{"formula": "CoPdGe2Si2(11-20) surface", "sg": "R3m", "case": "d_slab = 5.9 Å", "xc": "r2SCAN meta-GGA", "surface energy [J/m2]": 1.18}
{"formula": "Au2SnBi2(010) surface", "sg": "P21/m", "case": "d_slab = 4.3 Å", "xc": "r2SCAN meta-GGA", "density of states within about 0.2 eV of the Fermi level [states/eV per atom]": 0.254}
{"formula": "MgZn3O4", "sg": "I4/mmm", "case": "neutral Zn vacancy (site 1 of 2), 40-atom cell, from the pure elements", "xc": "TM", "remark": "doubtful: it includes the strain energy of another functional's geometry", "defect formation energy [eV]": 3.93}
{"formula": "CaNiRuGe2(100) surface", "sg": "I-4m2", "case": "d_slab = 4.0 Å", "xc": "r2SCAN meta-GGA", "surface energy [J/m2]": 1.50}